{"compound": "orthorhombic Mg2TaN3", "space_group": "Cmc2_1", "method": "r2SCAN + SOC", "r2SCAN gap with the coupling [eV]": 3.37}
{"compound": "Cs2RbTlBi2", "space_group": "Ibam", "method": "r2SCAN + SOC", "r2SCAN gap with the coupling [eV]": 0.06}